Computed values

Compound; Space group; Case; Functional; Remark; Energy of substitution [eV]
Hf2TiC3; I4/mmm; point defect N_C (next to 5 Hf and 1 Ti), substituted fraction x = 1/15; PBEsol; -; -2.33
SnMoS4; P-6m2; P substituting for S (next to 3 Mo), 1 in 16; PBE+D3(BJ); -; 1.35
Ga3NP2; P3m1; point defect C_N, substituted fraction x = 1/4; SevenNet-l3i5+D3(BJ) (machine-learned potential); -; 1.37
cubic perovskite KZnF3; -; point defect Cu_Zn, substituted fraction x = 1/8; r2SCAN; -; 2.68
Au3Cu; P4/mmm; Co substituting for Cu, 1 in 8; PET-OMat-S (machine-learned potential); -; 0.84
Ba3W2O9; R-3c; point defect Pb_Ba, substituted fraction x = 1/6; r2SCAN; doubtful: it includes the strain energy of another functional's geometry; 4.67
CoNi3O4; Cmmm; point defect Fe_Co, substituted fraction x = 1/4; PBE; -; -0.84
TiB; Pnma; Sc substituting for Ti, 1 in 16; SevenNet-0 (machine-learned potential); -; 0.88
AlB2N3; I-4m2; point defect Ge_Al, substituted fraction x = 1/5; SCAN; doubtful: it includes the strain energy of another functional's geometry; 5.84
ZnS; Cm; point defect Cu_Zn (site 5 of 5), substituted fraction x = 1/15; PBEsol; -; 1.66
TiNiSi4; P4/mmm; Co substituting for Ni, 1 in 4; MACE-MPA-0 (machine-learned potential); -; -0.51
SnGe2Si5; P3m1; point defect Al_Ge (next to 1 Ge and 3 Si), substituted fraction x = 1/8; LDA; doubtful: it includes the strain energy of another functional's geometry; 0.20
La2Ti2O7 pyrochlore; -; point defect Sn_Ti, substituted fraction x = 1/8; WC; doubtful: it includes the strain energy of another functional's geometry; 4.73
Sb2STe2; R3m; point defect Cl_S, substituted fraction x = 1/7; PET-OMat-S+D3(BJ) (machine-learned potential); -; -0.86
Ga2AlPAs2; I-4m2; point defect Hg_Al, substituted fraction x = 1/5; PBEsol; -; 1.94
AgInTe2; R-3m; point defect Hg_In, substituted fraction x = 1/7; LDA; doubtful: it includes the strain energy of another functional's geometry; 0.61